[DFT (r2SCAN)] PtAuIn intermetallic in Pmc2_1: interband ε2 (0.5 eV) = 46, interband ε2 (0.75 eV) = 15, interband ε2 (1 eV) = 6.5, interband ε2 (1.25 eV) = 5.5, interband ε2 (1.5 eV) = 8.1, interband ε2 (2 eV) = 11
[DFT (r2SCAN)] MgPd4GaAl2 in R-3m: interband ε2 (3 eV) = 7.5, interband ε2 (5 eV) = 6.4
[DFT (r2SCAN)] Mo2Al intermetallic in P-3m1: interband ε2 (0.5 eV) = 30, interband ε2 (0.75 eV) = 18, interband ε2 (1 eV) = 18, interband ε2 (1.25 eV) = 22, interband ε2 (1.5 eV) = 19, interband ε2 (2 eV) = 23
[DFT (r2SCAN)] Zr6AgBi2 intermetallic in P-62m: interband ε2 (3 eV) = 12, interband ε2 (5 eV) = 8.9
[DFT (r2SCAN)] La3Cu2Al7 intermetallic in R-3m: interband ε2 (0.5 eV) = 46, interband ε2 (0.75 eV) = 38, interband ε2 (1 eV) = 41, interband ε2 (1.25 eV) = 38, interband ε2 (1.5 eV) = 38, interband ε2 (2 eV) = 31
[DFT (r2SCAN)] MgTi2Pd9 intermetallic in P4/mmm: interband ε2 (0.5 eV) = 34, interband ε2 (0.75 eV) = 15, interband ε2 (1 eV) = 21, interband ε2 (1.25 eV) = 35, interband ε2 (1.5 eV) = 46, interband ε2 (2 eV) = 42
[DFT (r2SCAN)] CuZnSn intermetallic in F-43m: interband ε2 (3 eV) = 12, interband ε2 (5 eV) = 4.9
[DFT (r2SCAN)] ZrAuGa intermetallic in P-6m2: interband ε2 (3 eV) = 12, interband ε2 (5 eV) = 9.9
[DFT (r2SCAN)] ScIrPtSn intermetallic in F-43m: interband ε2 (0.5 eV) = 77, interband ε2 (0.75 eV) = 41, interband ε2 (1 eV) = 35, interband ε2 (1.25 eV) = 17, interband ε2 (1.5 eV) = 11, interband ε2 (2 eV) = 11
[DFT (r2SCAN)] LiPd6Pt intermetallic in Fm-3m: interband ε2 (3 eV) = 8.4, interband ε2 (5 eV) = 4.5
[DFT (r2SCAN)] Mg3Al2 in P4132: interband ε2 (0.5 eV) = 219, interband ε2 (0.75 eV) = 117, interband ε2 (1 eV) = 85, interband ε2 (1.25 eV) = 57, interband ε2 (1.5 eV) = 42, interband ε2 (2 eV) = 23
[DFT (r2SCAN)] DyWC2 (dysprosium tungsten carbide) in Pnma: interband ε2 (0.5 eV) = 53, interband ε2 (0.75 eV) = 38, interband ε2 (1 eV) = 22, interband ε2 (1.25 eV) = 13, interband ε2 (1.5 eV) = 12, interband ε2 (2 eV) = 18
[DFT (r2SCAN)] CaLaPd6 intermetallic in P-6m2: interband ε2 (0.5 eV) = 57, interband ε2 (0.75 eV) = 30, interband ε2 (1 eV) = 21, interband ε2 (1.25 eV) = 17, interband ε2 (1.5 eV) = 14, interband ε2 (2 eV) = 16
[DFT (r2SCAN)] Ca2Ir3O8 (calcium iridium oxide) in R-3m: interband ε2 (0.5 eV) = 27, interband ε2 (0.75 eV) = 16, interband ε2 (1 eV) = 7.5, interband ε2 (1.25 eV) = 3.3, interband ε2 (1.5 eV) = 0.76, interband ε2 (2 eV) = 0.05
[DFT (r2SCAN)] Pd9Ga2Bi intermetallic in P4/mmm: interband ε2 (0.5 eV) = 43, interband ε2 (0.75 eV) = 39, interband ε2 (1 eV) = 35, interband ε2 (1.25 eV) = 44, interband ε2 (1.5 eV) = 51, interband ε2 (2 eV) = 33
[DFT (r2SCAN)] NbV2Al2 intermetallic in C2/m: interband ε2 (0.5 eV) = 69, interband ε2 (0.75 eV) = 57, interband ε2 (1 eV) = 45, interband ε2 (1.25 eV) = 31, interband ε2 (1.5 eV) = 30, interband ε2 (2 eV) = 23